Compound & System & Theory & Remark & Result \\
\hline
TiN(111) with θ(O) = 1 at the next N sites and θ(H) = 1/3 on top of the O & reaction O-[C5H13O2Si]* + Hf(NMe2)4 → O-Hf(NMe2)3* + [C5H13O2Si]NMe2 (Hf(NMe2)4 = tetrakis(dimethylamido)hafnium) at a full inhibitor layer of trimethoxy(propyl)silane (bound by Si(nPr)(OMe)3 + H* → SiC5H13O2* + CH4O; 1.8 per nm²), lateral cell area 1.62 nm², under 10 Pa of gas & transition-state theory on optB88-vdW//r2SCAN+rVV10 & not checked against measurements; from a constrained structure, not a true saddle; other bonds change too; with estimated vibrations & log10 of the rate constant from the adsorbed state in s⁻¹ at 250 °C -34.6 \\
amorphous HfO2 with 6.7 OH/nm² & reaction O-H* + HfCp(NMe2)3 → O-Hf(C5H5)(NMe2)2* + HNMe2 (HfCp(NMe2)3 = (cyclopentadienyl)tris(dimethylamido)hafnium) at a full inhibitor layer of isopropanol (bound by iPrOH + OH* → C3H7O* + H2O; 5.0 per nm²), lateral cell area 1.19 nm², under 10 Pa of gas & transition-state theory on optB88-vdW//r2SCAN+rVV10 & not checked against measurements; a surface atom is drawn up, over an unknown barrier; from a constrained structure, not a true saddle; one patch of a glass that a learned potential made; with estimated vibrations & log10 of the rate constant from the adsorbed state in s⁻¹ at 250 °C -53.7 \\
amorphous SiO2 with 4.1 OH/nm² & reaction [CH3O3S]* + Ru(EtCp)2 → EtCp* + [CH3O3S]Ru(EtCp) (Ru(EtCp)2 = bis(ethylcyclopentadienyl)ruthenium) at a full inhibitor layer of methanesulfonic acid (bound by MeSO3H + OH* → CH3SO3* + H2O; 3.4 per nm²), less one molecule per cell,, lateral cell area 1.45 nm², under 10 Pa of gas & transition-state theory on ωB97M-V//r2SCAN+rVV10 & not checked against measurements; from a constrained structure, not a true saddle; one patch of a glass that a learned potential made; the constraint may raise the top; the slab has a lower form; with estimated vibrations & log10 of the rate constant from the adsorbed state in s⁻¹ at 250 °C -27.3 \\
amorphous Al2O3 with 7.2 OH per nm² & reaction RuCpEt(CO)2 → Ru(C5H5)Et(CO)* + CO (RuCpEt(CO)2 = dicarbonyl(cyclopentadienyl)(ethyl)ruthenium), 1.11 nm² cell, gas at 10 Pa & transition-state theory on HSE06-D3(BJ)//r2SCAN+rVV10 & r2SCAN+rVV10 missed its lab check on sticking probabilities; includes a surface proton's move; one patch of a glass that a learned potential made; the slab has a lower form; with estimated vibrations & log10 of the rate constant from the adsorbed state in s⁻¹ at 250 °C -7.6 \\
Ru (0001), bare & reaction [C2H5O]* + HfI4 → I* + [C2H5O]HfI3 at a full inhibitor layer of ethanol (bound by EtOH → C2H5O* + ½ H2; 5.7 per nm²), lateral cell area 1.57 nm², under 10 Pa of gas & transition-state theory on rev-vdW-DF2//r2SCAN+rVV10 & not checked against measurements; a lower path may exist; from a constrained structure, not a true saddle; the top may be a constrained point on the way into the layer; with estimated vibrations & log10 of the rate constant from the adsorbed state in s⁻¹ at 250 °C 1.5 \\
W (110), bare & reaction MoO2Cl2 → MoO2Cl* + Cl* at a full inhibitor layer of butylphosphonic acid (bound by BuPO3H2 → PC4H10O3* + ½ H2; 5.4 per nm²), less one molecule per cell,, lateral cell area 1.48 nm², under 10 Pa of gas & transition-state theory on rev-vdW-DF2//r2SCAN+rVV10 & not checked against measurements; from a constrained structure, not a true saddle; the adsorbed precursor is ionized, so this holds only at about one per cell; the inhibitors move aside, over an unknown barrier; the reference layer relaxed to a lower form; the top may be a constrained point on the way into the layer; with estimated vibrations & log10 of the rate constant from the adsorbed state in s⁻¹ at 400 °C 4.6 \\
NH2/NH-terminated amorphous Si3N4 (4.3 NH2/nm², 4.3 NH/nm²) & reaction RuO4 → RuO4* (in which the surface's Si-N bond parts) at a full inhibitor layer of benzenethiol (bound by PhSH + NH2* → C6H5S* + NH3; 3.4 per nm²), less one molecule per cell,, lateral cell area 1.16 nm², under 10 Pa of gas & transition-state theory on rev-vdW-DF2//r2SCAN+rVV10 & not checked against measurements; a higher saddle may lie on the way; from a constrained structure, not a true saddle; its edge-sharing tetrahedra may be unusually reactive; one patch of a glass that a learned potential made; the slab has a lower form; with estimated vibrations & log10 of the rate constant from the adsorbed state in s⁻¹ at 250 °C -13.3 \\
Cu (111), bare & reaction Ru(EtCp)2 → C14H17Ru* + H* (by C-H scission; Ru(EtCp)2 = bis(ethylcyclopentadienyl)ruthenium) at a full inhibitor layer of 1-octanethiol (bound by OctSH → C8H17S* + ½ H2; 6.1 per nm²), less one molecule per cell,, lateral cell area 1.48 nm², under 10 Pa of gas & transition-state theory on rev-vdW-DF2//r2SCAN+rVV10 & not checked against measurements; a structure isn't fully relaxed; from a constrained structure, not a true saddle; with estimated vibrations & log10 of the rate constant from the adsorbed state in s⁻¹ at 250 °C -24.8 \\